| compound | system | functional | remark | C_Q(¹⁷O) [MHz] | η_Q |
|---|---|---|---|---|---|
| InGaZnO4 with an amorphous structure | O atom (of a hydroxyl; neighbours Zn at 1.99 Å (which has 4 O), Zn at 2.04 Å (6 O), In at 2.15 Å (6 O); H at 1.007 Å; 1.01 Å from the defect) at interstitial H (charge +1; as a hydroxyl; nearest metals Zn at 2.3 Å, Zn at 2.3 Å, Zn at 2.6 Å, Zn at 2.6 Å and In at 2.8 Å) | r2SCAN meta-GGA | such values missed their lab check; a learned potential made the glass | -4.29 | 0.27 |